First-principles data

| formula | symmetry | system | theory | remark | result |
|---|---|---|---|---|---|
| tetragonal Ag3Cu4 | I4/mmm, tetragonal | Pt-on-Ag substitution (PtAg) (12-fold site), 1 in every 15 substituted | hybrid DFT (HSE06) | - | energy of substitution -0.19 eV |
| ThCr2Si2-type Fe2Ge2Tb | I4/mmm, tetragonal | - | HSEsol | doubtful: the run may have ended in a false, metastable or unconverged electronic or spin state | average DOS within approximately ±0.2 eV of the Fermi level 0.906 states/eV per atom; spin polarization near the Fermi level -73.24 %; maximum site-projected spin moment 6.099 μ_B |
| monoclinic CdMg4O8Zn3 | Pm, monoclinic | - | DFT (r2SCAN) | - | lattice constant a 5.715 angstrom; unit-cell parameter b 3.295 angstrom; lattice parameter c 10.49 angstrom |
| tetragonal Se4SiY5 | I4/m, tetragonal | (100) surface plane, 13.6 Å thin film | MACE-MPA-0 (machine-learned potential) | - | surface energy 0.86 J m⁻² |